InGaZnO₄ in a low-density amorphous state at 5.53 g/cm³, O atom (bonded to 2 In and 1 Zn; 3.18 Å from the defect) at interstitial H (charge +1; as a hydroxyl; nearest metals Zn at 2.3 Å, Ga at 2.5 Å, In at 2.6 Å, Zn at 2.8 Å and In at 2.9 Å) by HSE06 on r²SCAN geometries (remark: such values missed their lab check; a learned potential made the glass) -> nuclear quadrupole coupling constant C_Q of ¹⁷O 4.92 MHz
WC (space group P-6m2), free-standing 1.21 nm diameter [2-1-10] nanowire, 32 atoms per repeat, as W16C16 by RPBE on rescaled r²SCAN geometries (remark: functionals differ widely on its moments; its moments gain little, and may vanish with more k-points) -> maximum atomic magnetic moment 0.17 μ_B, minimum local magnetic moment (negative if antiparallel to the largest) 0.00 μ_B, net magnetic moment per 32-atom cell (sum of atomic moments) 0.44 μ_B
regular As-As bond with added F near the interface of Al2O3 on As-terminated In0.5Ga0.5As(001), 1.2 Å below the upper Al₂O₃/As-terminated In₀.₅Ga₀.₅As(001) interface (interface 1), in the In₀.₅Ga₀.₅As by HSE06 (remark: one site in one model; the passivant doesn't stay bonded at the defect; this method missed its lab check) -> A_iso(75As) of the atom with the highest spin population, q = 0 44.2 MHz
gaseous AsMe2, name: dimethylarsenic by binary-encounter-Bethe (BEB) theory on Hartree-Fock orbitals with an ωB97M-V threshold (remark: not checked against measurements) -> maximum total electron-impact ionization cross section 10.2 Å², peak position of the electron-impact ionization cross section 64 eV
gas-phase reaction SnCl3(NHiPr) → SnCl3 + NHiPr by ωB97M-V//PBE0-D3(BJ) (remark: not checked against measurements) -> BDE at 298 K 279.1 kJ mol⁻¹, free energy change ΔG for the reaction at 298 K, 1 bar 221 kJ mol⁻¹, free energy change ΔG for the reaction at 500 K, 1 bar 180 kJ mol⁻¹, free energy change ΔG for the reaction at 700 K, 1 bar 138 kJ mol⁻¹
an isolated pair of neutral Ca and Hf atoms, lowest electronic state found, head-on collision, by centre-of-mass energy by scalar-relativistic CCSD(T) (remark: not checked against measurements; lacks spin-orbit coupling, which matters here) -> distance of closest approach at 1 eV 2.430 Å, distance of closest approach at 3 eV 2.085 Å, distance of closest approach at 10 eV 1.689 Å, distance of closest approach at 30 eV 1.389 Å, distance of closest approach at 100 eV 1.084 Å
m-HfO₂ (1̄01) slab in vacuum (P21/c, 8 cation layers), each surface carrying 1 added NH₃ per 35 Å² by r²SCAN+rVV10 (remark: not checked against measurements; sensitive to the arrangement of H) -> cation sublattice layer spacing L1–L2 (L1 at the face with the higher vacuum level E_vac) 1.851 Å, cation sublattice layer spacing L2–L3 (L1 at the face with the higher vacuum level E_vac) 2.045 Å, cation sublattice layer spacing L3–L4 (L1 at the face with the higher vacuum level E_vac) 1.969 Å, cation sublattice layer spacing L4–L5 (L1 at the face with the higher vacuum level E_vac) 1.960 Å, cation sublattice layer spacing L5–L6 (L1 at the face with the higher vacuum level E_vac) 1.993 Å, cation sublattice layer spacing L6–L7 (L1 at the face with the higher vacuum level E_vac) 1.957 Å
hydrogenated a-C containing 36 atom % H (C₉₆H₅₄ supercell), one triplet O2 molecule, bottleneck site of one cell, centred 1.43 Å from the nearest atom of the original gas-free glass, encircled by 26 C ring atoms, nearest contact oxygen to hydrogen at 1.70 Å by transition-state theory on r²SCAN+rVV10 (remark: not checked against measurements; the glass is a bond-switching model; the search can miss sites where the gas takes an electron or reacts; uncertain by an order of magnitude or more; a real film may be far more permeable) -> decadic logarithm of the gas permeability coefficient in mol·m⁻¹·s⁻¹·Pa⁻¹ for that cell at infinite dilution and 200 °C -33.7, decadic logarithm of the gas permeability coefficient in mol·m⁻¹·s⁻¹·Pa⁻¹ for that cell at infinite dilution and 400 °C -28.2
layered hexagonal (held flat) Al0.67Sc0.33N with Ga on 16.7% of the cation sites, clamped to the wurtzite phase's (0001) plane at -3% biaxial strain, one quasi-random Al24Sc16Ga8N48 cell by GGA-PBEsol (remark: not checked against measurements) -> energy difference from the wurtzite film, E − E_film(wurtzite) 455.6 meV per formula unit
VSi₂ (space group P6₂22, hexagonal), interstitial hydrogen, P_H₂ = 1 bar, solid solution only, compounds not considered by RPBE on rescaled r²SCAN geometries (remark: not checked against measurements) -> common logarithm of the equilibrium H-to-host atom ratio in solid solution at 100 °C -17.9, common logarithm of the equilibrium H-to-host atom ratio in solid solution at 400 °C -11.6, common logarithm of the equilibrium H-to-host atom ratio in solid solution at 800 °C -8.6
solid In(CH2SiMe3)3 (CH2SiMe3 has SMILES C[Si](C)(C)[CH2-]), P1̄ molecular crystal with 2 formula units in the primitive unit cell by r²SCAN+rVV10//rev-vdW-DF2 (remark: the same calculation in rev-vdW-DF2 missed its lab check on differences between like compounds; melting and decomposition are ignored) -> common logarithm of the equilibrium vapor pressure in Pa at 25 °C -2.4, common logarithm of the equilibrium vapor pressure in Pa at 50 °C -0.8, common logarithm of the equilibrium vapor pressure in Pa at 100 °C 1.8, common logarithm of the equilibrium vapor pressure in Pa at 150 °C 3.8, sublimation temperature at 1 Torr vapor pressure 380 K
gaseous WF4(OH)2 by PBE0-D3(BJ) -> shortest center-to-ligand W-F distance 1.843 Å, d_max(W-F), center to ligand 1.865 Å, shortest center-to-ligand W-O distance 1.844 Å, d_max(W-O), center to ligand 1.860 Å, IAO net atomic charge on the central tungsten atom 2.35 e, q(W) of the central atom from Bader analysis 3.47 e